formula  space group  case  theory  remark  result  lab value
RbRaF6  Pm-3  -2% uniaxial strain along [001]  r2SCAN meta-GGA  -  mean atomic volume 17.4 Å3/atom  -
In2SiO  I-42d  -  MACE-MPA-0 (machine-learned potential)  -  heat of formation -0.44 eV atom⁻¹  -
CaTlSeCl  R3m  -  HSE06 hybrid DFT  -  calculated band gap 3.12 eV  -
D019 MoCo3  P63/mmc  -  OFR2  -  magnetic moment per atom 0.28 μB/atom  -
Nb2Ru3Sn2  R3m  -  DFT-LDA  -  mean atomic volume 17.0 Å3/atom  -
BaLaZn2Si2  P-3m1  -  r2SCAN meta-GGA  -  a-axis length 4.271 Å; c lattice constant 9.345 Å; crystal density 5.209 g/cm3; average nearest-neighbor distance ⟨d_NN⟩ 2.775 Å; minimum first-shell coordination distance d_min of La 3.246 Å; longest center-to-vertex distance in the La coordination polyhedron 3.259 Å  -
TiNi2Si2  P4/mbm  on the lattice of MoNi2Si2  r2SCAN meta-GGA  doubtful  magnetic moment per atom 0.04 μB/atom  -
wurtzite ZnSe  P63mc  at 1 GPa  DFT (PBEsol)  -  arithmetic mean of the Voigt and Reuss shear moduli 28.12 GPa; Young's modulus E in the Hill approximation 74.36 GPa; single-crystal elastic constant C11 109.5 GPa; single-crystal elastic constant C12 54.61 GPa; single-crystal elastic constant C13 42.48 GPa  ZnSe (F-43m) at ambient pressure: shear modulus = 29.1 GPa, Young's modulus = 70 GPa (polycrystal, CVD)
Cs4OBrI  I4mm  -  SevenNet-0 (machine-learned potential)  -  heat of formation -1.46 eV atom⁻¹  -
Cs2KMoBrF5  I4mm  biaxially strained by -3% in the (001) plane  r2SCAN meta-GGA  -  magnetic moment per atom 0.30 μB/atom  -
InPO4  I41/amd  -  DFT-LDA  without LO-TO splitting  highest-frequency Γ mode without LO–TO splitting 1063 cm-1  -
NbTaAl  Imma  -  DFT (PBEsol)  -  minimum optical phonon frequency ω_min at the Γ point (imaginary modes negative) 49.66 cm-1  -